When a Zn atom (bonded to 4 O; 3.82 Å from the defect) at an O vacancy (charge +2; the missing O was bonded to 2 In and 1 Ga; nearest metals In at 2.2 Å, Ga at 2.3 Å, In at 2.4 Å, In at 3.3 Å and Ga at 3.6 Å) in low-density amorphous structure of InGaZnO<sub>4</sub> at 5.53 grams per cubic centimetre is calculated with r2SCAN (remark: such values missed their lab check; a learned potential made the glass), the nuclear quadrupole coupling constant C_Q of ⁶⁷Zn is 20.7 MHz and the η (EFG) is 0.61.
When the reaction CH<sub>3</sub>C(O)CC(CH<sub>3</sub>)O* → CH<sub>3</sub>CCC(CH<sub>3</sub>)O* + O* on Ru/Si-terminated CsCl-type RuSi(110) is calculated with harmonic transition-state theory on r2SCAN+rVV10//rev-vdW-DF2 (remark: the same calculation in rev-vdW-DF2 missed its lab check on barriers), the log10 of the forward rate constant in s⁻¹ at 200 °C is 3.2, the log10 of the forward rate constant in s⁻¹ at 300 °C is 4.8, the log10 of the forward rate constant in s⁻¹ at 400 °C is 5.9 and the log10 k<sub>b</sub> (s⁻¹ per site, unit coverages) at 300 °C is 3.2.
When the band of the umbrella of SnH3 bonded to Ge (one mode per cell) at the reacting site after the step SnH4(g) → SnH3* + H* (at the two atoms of one dimer (bare Ge and bare Ge)) on otherwise H-covered Si(001)-2×1 (2.4 nm² cell) is calculated with r2SCAN+rVV10 (remark: not checked against measurements; this method's intensities are noisy on Si and Ge, and weak ones by twofold or more; the product may have lower forms), the surface-normal component of the infrared intensity per cell is 150 km/mol.
When one impact of a neutral 14 eV Ar atom on (0001) plane of graphite (45° off normal, 0 K slab, initial line of flight 1.47 and 0.92 Å from two C atoms of the top layer, depth z positive into the slab from the outermost host atom) is calculated with r2SCAN molecular dynamics (remark: one trajectory, not a mean), the slab kinetic energy at 1.3 fs is 0.00 eV, the slab kinetic energy at 9.2 fs is 0.00 eV, the slab kinetic energy at 17.2 fs is 0.01 eV, the slab kinetic energy at 25.4 fs is 0.16 eV, the slab kinetic energy at 34.8 fs is 1.53 eV and the slab kinetic energy at 46.1 fs is 3.34 eV.
When hydrogen interstitial (H_i) in amorphous In-Zn oxide with In:Zn = 2:1 (charge: +1, geometry: hydroxyl, O–Zn: 1.96 Å, O–In: 2.18 Å, H to next O: 1.9 Å) is calculated with r2SCAN (remark: a learned potential made the glass; this method's wavenumbers just missed their lab check), the harmonic vibrational frequency of the O-H stretch is 3440 1/cm, the O–H distance is 0.979 angstrom and the Bader net charge on hydrogen is 0.58 e.
We ran PBEsol on r2SCAN+rVV10 geometries on an unsupported (110) nanosheet comprising 8 cationic layers of orthorhombic Pca21-ZrO<sub>2</sub> (bulk P along [001], H<sub>2</sub>O surface density of 5 per 37 Å² on each of the two faces) (remark: not checked against measurements; some molecules are loosely bound and turn easily; sensitive to the arrangement of H) and found that its absolute vacuum-level difference between the two surfaces is 0.00 eV.
We ran transition-state theory on PBE0-D3(BJ) on the gas-phase reaction Se(iPr)2 → SeH(iPr) + propene (remark: not checked against measurements) and found that its log10(k∞/s⁻¹) at 200 °C is -11.5, its log10(k∞/s⁻¹) at 300 °C is -7.0 and its log10(k∞/s⁻¹) at 400 °C is -3.7.
We ran ωB97X-D3(BJ) on gaseous PFBr (name: bromofluorophosphorus) and found that its d(P–F) is 1.594 angstrom, its d(P–Br) is 2.188 angstrom and its Br–P–F interatomic angle is 100 deg.
When a free-standing (010) film of 6 cation layers cut from antipolar orthorhombic (Pbca) Hf0.5Zr0.5O2 (indexed on a 10.0 × 5.2 × 5.1 Å cell, Hf and Zr in alternate planes, with 2 H2O taken up on each face per 51 Å² cell) is calculated with PBEsol on r2SCAN+rVV10 geometries (remark: not checked against measurements), the energy with respect to the bulk monoclinic (P21/c) phase and isolated H<sub>2</sub>O at 0 K is 141.0 meV per cation and the parent-crystal ΔE vs. bulk monoclinic (P21/c) is 40.9 meV per cation.
When slip by 1/6[11-2] on the (111) plane in cubic cadmium telluride (space group F-43m, No. 216) (glide set, 3% normal extension of the slip plane, enthalpy-type fault energy at the fixed normal stress this strain produces) is calculated with PBEsol on r2SCAN geometries (remark: not checked against measurements), the γ<sub>us</sub> (normal relaxation only) is 471 mJ/m² and the generalized stacking fault energy (GSFE) at the end of the slip path, relaxed only normal to the fault plane is 11.7 mJ/m².
We ran r2SCAN on a free-standing (110) slab, 1.82 nm thick, of cubic nickel monoaluminide (space group Pm-3m, No. 221) (9 atomic layers thick, top surface covered by an ordered fluorine overlayer at 8.6 atoms nm⁻²) and found that its relaxed d_1,2 (top layer = 1) is 2.048 angstrom, its relaxed d_2,3 (top layer = 1) is 2.025 angstrom and its relaxed d_3,4 (top layer = 1) is 2.027 angstrom.
When an H atom (neighbours In at 1.91 Å (which has 5 O), Ga at 1.95 Å (4 O); nearest O at 1.99 and 2.27 Å) at interstitial H (charge 0; as H on metal; nearest metals In at 1.9 Å, Ga at 2.0 Å, Zn at 2.4 Å, In at 3.5 Å and Zn at 3.6 Å) in amorphous oxide with a metal composition of In:Ga:Zn = 3:1:1 is calculated with r2SCAN (remark: a learned potential made the glass; the structure isn't a minimum in HSE06; this form is never the stable one in HSE06), the s-channel spin population in the atom's projector augmented-wave sphere is 0.168 electrons.